DFT results

We ran PET-OMat-S (machine-learned potential) on HfZrO₄ [C2/m] and found that its lowest optical phonon at the zone centre (negative if imaginary) is 68.06 cm⁻¹.

We ran PBE on Sc₂InAlO₆ [R3] and found that its lowest optical phonon at the zone centre (negative if imaginary) is 157.9 cm⁻¹.

We ran rigid-ion Morse (force field) on TiSiO₄ [Cmmm] and found that its lowest optical phonon at the zone centre (negative if imaginary) is 38.32 cm⁻¹.

When In₂PN [P-4m2] is calculated with PBEsol+D3(BJ)-ATM, the lowest optical phonon at the zone centre (negative if imaginary) is 83.41 cm⁻¹.

When HfTi₂Nb₃N₆ [C2/m] is calculated with PBEsol, the lowest optical phonon at the zone centre (negative if imaginary) is 83.39 cm⁻¹.

When double perovskite MgPb₂TeO₆ [Fm-3m] (+0.75% biaxial strain in the (001) plane) is calculated with PET-OMAD-S (machine-learned potential), the lowest optical phonon at the zone centre (negative if imaginary) is -145.1 cm⁻¹.

When an isolated sheet of CdPSe₃ (+4% biaxial strain in its plane) is calculated with PBEsol, the lowest optical phonon at the zone centre (negative if imaginary) is 18.82 cm⁻¹.

When Cs3LaBr6 [Fm-3m] is calculated with PET-OMAD-S (machine-learned potential), the lowest optical phonon at the zone centre (negative if imaginary) is -38.45 cm⁻¹.

When LiAgGeS₃ [P2₁] is calculated with PET-MAD-S 1.6 (machine-learned potential), the lowest optical phonon at the zone centre (negative if imaginary) is 37.86 cm⁻¹.

When In₃Pb [Cmmm] (on the lattice of In3Ga) is calculated with WC, the lowest optical phonon at the zone centre (negative if imaginary) is 38.31 cm⁻¹.

We ran PBEsol on GeSi₃ [Fmm2] (-1% uniaxial strain along [001]) and found that its lowest optical phonon at the zone centre (negative if imaginary) is 112.2 cm⁻¹.

When WMoO₆ [Amm2] (-1% biaxial strain in the (001) plane) is calculated with PBEsol, the lowest optical phonon at the zone centre (negative if imaginary) is 76.66 cm⁻¹.

When Hg₅Se₄Te [I-4m2] is calculated with PET-OMat-S+D3(BJ) (machine-learned potential), the lowest optical phonon at the zone centre (negative if imaginary) is 14.58 cm⁻¹.

We ran PET-MAD-S 1.6 (machine-learned potential) on BaCuSF [P4/nmm] and found that its lowest optical phonon at the zone centre (negative if imaginary) is 51.45 cm⁻¹.

We ran PBE on Sc₂AlGa₃N₆ [Cm] and found that its lowest optical phonon at the zone centre (negative if imaginary) is -88.18 cm⁻¹.

When ScAu₂CrO₄ [P-3m1] is calculated with MACE-MPA-0 (machine-learned potential), the lowest optical phonon at the zone centre (negative if imaginary) is 59.81 cm⁻¹.

When LiScO₂ [P4₁2₁2] is calculated with r2SCAN, the lowest optical phonon at the zone centre (negative if imaginary) is 74.46 cm⁻¹.

When a sheet of MoS2 (-1.2% biaxial strain in its plane) is calculated with MACE-MPA-0 (machine-learned potential), the lowest optical phonon at the zone centre (negative if imaginary) is 261.4 cm⁻¹.

When CsLiH₄SO₅ [Cm] (-1.5% biaxial strain in the (001) plane) is calculated with PBE, the lowest optical phonon at the zone centre (negative if imaginary) is 43.68 cm⁻¹, the mean electronic relative permittivity is 2.439 and the long-wavelength refractive index (mean over directions) is 1.562.

We ran r2SCAN on HfSiO₄ [P2] and found that its lowest optical phonon at the zone centre (negative if imaginary) is 47.92 cm⁻¹, its mean electronic relative permittivity is 2.793 and its long-wavelength refractive index (mean over directions) is 1.671. When HfSiO4 (phase not stated) is measured, the electronic permittivity is 3.8.

When 3R-InSe (+1% biaxial strain in the (0001) plane) is calculated with r2SCAN+rVV10, the lowest optical phonon at the zone centre (negative if imaginary) is 40.51 cm⁻¹.

We ran PW91 on Mg3As2 [P-3m1] (on the lattice of Mg3Sb2) and found that its lowest optical phonon at the zone centre (negative if imaginary) is -123.8 cm⁻¹.

We ran PET-MAD-S 1.6+D3(BJ) (machine-learned potential) on a sheet of AlGa5Se6 (+0.75% biaxial strain in its plane) and found that its lowest optical phonon at the zone centre (negative if imaginary) is 55.23 cm⁻¹.

We ran PET-OMat-S (machine-learned potential) on SnGe₃ [P-3m1] (-1.6% biaxial strain in the (0001) plane) and found that its lowest optical phonon at the zone centre (negative if imaginary) is 36.14 cm⁻¹.